Computed values

According to RPBE on rescaled r2SCAN geometries, an additional Cl atom in a-Ti35Si22N43 (in one cell, at the most stable site, with nearby atoms Ti 2.47, Ti 2.51, N 2.54, Ti 2.57, Ti 2.65, N 2.78, Ti 3.04 Å away, without zero-point energy) (remark: not checked against measurements; the glass itself settled at a site, which makes this unsure; a most stable site has a host atom moved to another place, and a lower one may have been missed; a learned potential made the glass) has a solution energy per atom at the energetically most favourable site, relative to Cl2(g) of -0.45 eV.
According to detailed balance with unit sticking on r2SCAN+rVV10//rev-vdW-DF2, NO adsorbed on Ru(10-11) (remark: the same calculation in rev-vdW-DF2 missed its lab check on binding energies) has a log10 of the desorption rate constant in s⁻¹ at 200 °C of -16.2, a log10 of the desorption rate constant in s⁻¹ at 300 °C of -10.4 and a log10 of the desorption rate constant in s⁻¹ at 400 °C of -6.3.